DFT results

AsO4Tl3 [P63, no. 173] by DFT-r2SCAN (remark: signs depend on the cell's orientation) -> NLO coefficient d33 -9.95 pm/V, NLO coefficient d31 2.04 pm/V
Sb4Te3 [R-3m] by r²SCAN+rVV10 -> mean atomic volume 32.2 Å3/atom
Al2HfPd4Y [P-6m2, no. 187] by PBEsol + SOC -> (1/ρ)(dρ/dT) at 300 K 0.36 % per K, ρ(77 K) 3.5 μΩ cm, 8 nm wire resistivity at 300 K along the best of three axes 26 μΩ cm, current-weighted carrier mean free path ℓ (300 K) 6.3 nm, Drude momentum relaxation time at 300 K 11 fs, electronic thermal conductivity from the Wiedemann–Franz law at 300 K 36 W/m-K
CuS2F [C2221], electrons by HSE06 + SOC -> largest ratio of power factor to scattering time at 300 K 0.69 ×10¹⁰ W/(m K² s), largest ratio of power factor to scattering time at 600 K 2.8 ×10¹⁰ W/(m K² s), largest ratio of power factor to scattering time at 900 K 5.8 ×10¹⁰ W/(m K² s)
Ba2CrSbO6 [Fm-3m] by r²SCAN+U -> ΔE_hull 0.0 meV per atom, calculated density 6.89 g/cm^3, SOC-corrected formation energy -2.567 eV/atom
SSc2Se2 [Immm, no. 71], T = 300 K by DFT-r2SCAN -> wavenumber below which modes carry 50% of the heat in a polycrystal with 100 nm grains 91 cm^-1, wavenumber below which modes carry 90% of the heat in a polycrystal with 100 nm grains 199 cm^-1
trirutile F6Li2Ti by DFT-r2SCAN -> formation energy per atom -3.51 eV/atom
ScNi4As2 [P42/mnm] by DFT-r2SCAN -> electrical resistivity at 300 K 36.0 μΩ cm
RhGeS [P21] by DFT-r2SCAN (remark: signs depend on the cell's orientation) -> piezoelectric charge constant (d14) -0.4 pC/N, piezoelectric charge constant (d16) -1.0 pC/N, piezoelectric charge constant (d21) -0.3 pC/N, piezoelectric charge constant (d22) -0.6 pC/N, piezoelectric charge constant (d23) 0.3 pC/N, piezoelectric charge constant (d25) 1.9 pC/N
Br6FeIr [P-31c, no. 163], T = 600 K by r²SCAN+U+rVV10 -> median mean free path of heat-carrying phonons 13 nm, thermal-conductivity-weighted median phonon group velocity 1.6 km/s, median lifetime of the phonons responsible for heat conduction 7.1 ps
Ca8N4Se [F-43m] by DFT-r2SCAN -> ε_∞ 7.85, ionic contribution to the dielectric constant 7.65, optical refractive index 2.80, optical anisotropy Δn 0.000, normal-incidence reflectance below the band gap 0.225, electronic contribution to the polarizability 49.7 Å³ per formula unit
Mg3MnO4 [Pmmm, no. 47] by r²SCAN+U -> Mg root mean square displacement (1D RMSD) at 298 K 0.066 Å, Mn root mean square displacement (1D RMSD) at 298 K 0.066 Å, O root mean square displacement (1D RMSD) at 298 K 0.067 Å